| compound | space group | functional | remark | result |
|---|---|---|---|---|
| Li$_{7}$W$_{5}$O$_{16}$ | P1 | r²SCAN+U+rVV10 | - | maximum local moment m$_{max}$ 0.40 μ_B; magnetisation μ$_{0M}$ 0.00 T; energetic preference for ferromagnetism over the lowest-lying alternative ordering -2 meV per magnetic atom |
| Mn$_{3}$FeS$_{6}$ | Pm | hybrid DFT (HSE06) | - | maximum local moment m$_{max}$ 4.39 μ_B; magnetisation μ$_{0M}$ 0.00 T; energetic preference for ferromagnetism over the lowest-lying alternative ordering -55 meV per magnetic atom |
| Ca$_{5}$Ge$_{2}$Bi | I4/mcm | DFT (r2SCAN) | the magnetic order is undecided | maximum local moment m$_{max}$ 0.06 μ_B; magnetisation μ$_{0M}$ 0.05 T; abs((N_↑ − N_↓)/(N_↑ + N_↓)) at E$_{F}$ 32 % |
| Li$_{4}$Ni$_{3}$Ti$_{3}$O$_{7}$(TeO$_{6}$)(TeO$_{3}$) | Cm | DFT (r2SCAN) | - | maximum local moment m$_{max}$ 1.62 μ_B; magnetisation μ$_{0M}$ 0.00 T; energetic preference for ferromagnetism over the lowest-lying alternative ordering -7 meV per magnetic atom |